First-principles data

- VCo$_{3}$Si$_{5}$ in I$\bar{4}$m2, Pd replacing Co (next to 8 Si), 1/12 substitution: DFT-HSE06 density of states within about 0.4 eV of the Fermi level 0.206 states/eV per atom
- PtCu$_{2}$Al$_{2}$ in P3m1: DFT-HSE06 density of states within about 0.4 eV of the Fermi level 0.280 states/eV per atom
- Y$_{8}$GeP$_{3}$Te$_{4}$ in R$\bar{3}$m, I replacing Te (site 1 of 2), 1/8 substitution: DFT-r2SCAN density of states within about 0.4 eV of the Fermi level 0.339 states/eV per atom
- YScB$_{4}$ in P6/mmm: DFT (LDA) density of states within about 0.4 eV of the Fermi level 0.323 states/eV per atom
- Cr$_{5}$P$_{4}$ in I4/m, Mo replacing Cr (12-fold site), 1/15 substitution: HSE12s density of states within about 0.4 eV of the Fermi level 0.319 states/eV per atom
- ordered W$_{0.5}$Mo$_{4.5}$Ge$_{3}$ in C2, vanadium replacing Mo (6-fold site), 1/18 substitution: DFT-PBEsol density of states within about 0.4 eV of the Fermi level 0.661 states/eV per atom
- TiNiSi in P$\bar{6}$2m: DFT-HSE06 density of states within about 0.4 eV of the Fermi level 0.380 states/eV per atom
- gamma-TiAl in P4/mmm, Lu replacing Ti, 1/16 substitution: SG4 density of states within about 0.4 eV of the Fermi level 0.910 states/eV per atom
- Hf$_{2}$Pt$_{3}$Ni$_{3}$ in P6$_{3}$/mmc, neutral Pt vacancy, supercell of 48 atoms: r2SCAN-L density of states within about 0.4 eV of the Fermi level 0.237 states/eV per atom
- Mg$_{5}$In in C2/m, Al replacing Mg (site 3 of 3), 1/45 substitution: DFT-r2SCAN density of states within about 0.4 eV of the Fermi level 0.365 states/eV per atom
- Y$_{3}$PdAg$_{2}$ in P$\bar{3}$m1: r2SCAN+SOC density of states within about 0.4 eV of the Fermi level 0.644 states/eV per atom
- RuGa$_{2}$Al$_{6}$ in P31m: DFT-HSE06 density of states within about 0.4 eV of the Fermi level 0.210 states/eV per atom
- SnGe$_{11}$ in R3, neutral Ge vacancy (site 4 of 7), supercell of 48 atoms: r2SCAN+SOC density of states within about 0.4 eV of the Fermi level 0.151 states/eV per atom
- Sc$_{2}$InAlC in P4/mmm, Zn replacing In, with 25% zinc: DFT (LDA) density of states within about 0.4 eV of the Fermi level 0.349 states/eV per atom
- Cr$_{5}$Ir in P4/mmm, neutral Cr vacancy (13-fold site), supercell of 24 atoms: SCAN+rVV10 (remark: doubtful) density of states within about 0.4 eV of the Fermi level 0.547 states/eV per atom, spin polarisation near the Fermi level 47.03 %, net spin moment of the cell 5.687 μB, largest spin moment on one atom 2.240 μB
- Rb4PtAs2 in R-3m, Sn substituting for As, 1 in 8: r2SCAN+SOC density of states within about 0.4 eV of the Fermi level 0.606 states/eV per atom
- Hf$_{2}$Ti$_{3}$Rh in R$\bar{3}$m: DFT (LDA) density of states within about 0.4 eV of the Fermi level 1.254 states/eV per atom
- La$_{3}$IrPt$_{2}$ in C2/m, Ni replacing Pt (site 1 of 2), 1/12 substitution: DFT-r2SCAN density of states within about 0.4 eV of the Fermi level 0.592 states/eV per atom
- Si5C in P2/m, neutral Si vacancy (site 5 of 5), 48-atom cell: DFT (LDA) density of states within about 0.4 eV of the Fermi level 0.145 states/eV per atom
- Ru5CoAl6 in P4/mmm: vdW-DF-cx density of states within about 0.4 eV of the Fermi level 0.718 states/eV per atom
- modified-fluorite RuO$_{2}$: HISS density of states within about 0.4 eV of the Fermi level 0.261 states/eV per atom
- RuCo$_{5}$Cu$_{2}$ in P$\bar{6}$m2, Mn replacing Co (site 2 of 3), with 5% manganese: DFT-PBEsol density of states within about 0.4 eV of the Fermi level 1.103 states/eV per atom, spin polarisation near the Fermi level -25.35 %, net spin moment of the cell 32.52 μB, largest spin moment on one atom 2.557 μB
- NbPtS$_{4}$ in P$\bar{3}$m1, Sb replacing S (next to 3 Nb), 1/16 substitution: OFR2 density of states within about 0.4 eV of the Fermi level 0.332 states/eV per atom
- Mg$_{3}$RhZn$_{8}$ in Cm, neutral Zn vacancy (site 2 of 4), supercell of 36 atoms: DFT-r2SCAN density of states within about 0.4 eV of the Fermi level 0.226 states/eV per atom
- Ca$_{5}$Ag$_{2}$Cd in Fmmm: DFT-r2SCAN density of states within about 0.4 eV of the Fermi level 0.662 states/eV per atom
- Y$_{2}$Sb in I4/mmm: DFT-HSE06 density of states within about 0.4 eV of the Fermi level 0.866 states/eV per atom
- ordered Ge$_{0.5}$Si$_{2}$Sn$_{0.5}$C$_{2}$ in Cm, neutral C vacancy (4-fold site), supercell of 30 atoms: DFT-r2SCAN density of states within about 0.4 eV of the Fermi level 0.136 states/eV per atom
- V$_{2}$Te in P4/nmm, Br replacing Te, 1/8 substitution: DFT (LDA) density of states within about 0.4 eV of the Fermi level 0.861 states/eV per atom
- VMnFeCo in F$\bar{4}$3m, Cr replacing Mn, 1/8 substitution: DFT-PBEsol (remark: doubtful) density of states within about 0.4 eV of the Fermi level 0.766 states/eV per atom, spin polarisation near the Fermi level -4.02 %, net spin moment of the cell 38.49 μB, largest spin moment on one atom 2.201 μB
- Pd$_{2}$SbTe$_{3}$ in P$\bar{3}$, Sn replacing Sb, 1/6 substitution: HSE12 density of states within about 0.4 eV of the Fermi level 0.319 states/eV per atom
- BaCaSb in P4/nmm: DFT-r2SCAN density of states within about 0.4 eV of the Fermi level 1.125 states/eV per atom
- Y$_{4}$SbAsSe$_{2}$ in P2/m, Ge replacing As, 1/4 substitution: DFT-HSE06 density of states within about 0.4 eV of the Fermi level 0.292 states/eV per atom